First-principles data

Calculations on intermetallic FeCu8 [I4/mmm] with PBEsol+DMFT yield a maximum long-time d-shell magnetic moment in the paramagnetic phase of 2.364 μB and a largest instantaneous d-shell magnetic moment of 2.575 μB.

With PBEsol+DMFT, we obtain for CrPt6P [P4/mmm] a maximum long-time d-shell magnetic moment in the paramagnetic phase of 3.883 μB and a largest instantaneous d-shell magnetic moment of 4.042 μB.

With PBEsol+DMFT, we obtain for intermetallic Ti2FeCo9 [P4/mmm] a maximum long-time d-shell magnetic moment in the paramagnetic phase of 1.512 μB, a largest instantaneous d-shell magnetic moment of 2.254 μB and a quasiparticle mass enhancement factor m*/mb of 1.991.

Calculations on the hafnium palladium silicide HfPd9Si2 [P4/mmm] with PBEsol+DMFT yield a maximum long-time d-shell magnetic moment in the paramagnetic phase of 0.017 μB, a largest instantaneous d-shell magnetic moment of 0.703 μB and a quasiparticle mass enhancement factor m*/mb of 1.010.

Calculations on the molybdenum gallium carbide Mo2GaC [P-6m2] (+2.25% shear strain between [1-100] and [11-20]) with PBEsol+DMFT yield a maximum long-time d-shell magnetic moment in the paramagnetic phase of 0.135 μB, a largest instantaneous d-shell magnetic moment of 1.753 μB and a quasiparticle mass enhancement factor m*/mb of 1.136.

Calculations on CrCoPt6 [P4mm] (-2% biaxial strain in the (001) plane) with PBEsol+DMFT yield a maximum long-time d-shell magnetic moment in the paramagnetic phase of 3.295 μB and a largest instantaneous d-shell magnetic moment of 3.598 μB.

With PBEsol+DMFT, we obtain for the tin titanium bromide SnTiBr6 [Fm-3m] a maximum long-time d-shell magnetic moment in the paramagnetic phase of 0.000 μB and a largest instantaneous d-shell magnetic moment of 1.342 μB.

With PBEsol+DMFT, we obtain for Mn3Ni5 [Cmmm] (-1% uniaxial strain along [010]) a maximum long-time d-shell magnetic moment in the paramagnetic phase of 3.413 μB and a largest instantaneous d-shell magnetic moment of 3.596 μB.

With PBEsol+DMFT, we obtain for Pd4CdO8 [R-3m] a maximum long-time d-shell magnetic moment in the paramagnetic phase of 1.577 μB and a largest instantaneous d-shell magnetic moment of 1.688 μB.

With PBEsol+DMFT, we obtain for W2V2S5Te3 [Pm] a maximum long-time d-shell magnetic moment in the paramagnetic phase of 0.446 μB, a largest instantaneous d-shell magnetic moment of 1.885 μB and a quasiparticle mass enhancement factor m*/mb of 1.250.

Calculations on intermetallic Co3Pt5 [P4/mmm] with PBEsol+DMFT yield a maximum long-time d-shell magnetic moment in the paramagnetic phase of 1.320 μB, a largest instantaneous d-shell magnetic moment of 1.810 μB and a quasiparticle mass enhancement factor m*/mb of 2.564.

Calculations on the cobalt iridium silicide CoIr2Si4 [C2/m] with PBEsol+DMFT yield a maximum long-time d-shell magnetic moment in the paramagnetic phase of 0.238 μB, a largest instantaneous d-shell magnetic moment of 1.335 μB and a quasiparticle mass enhancement factor m*/mb of 1.287.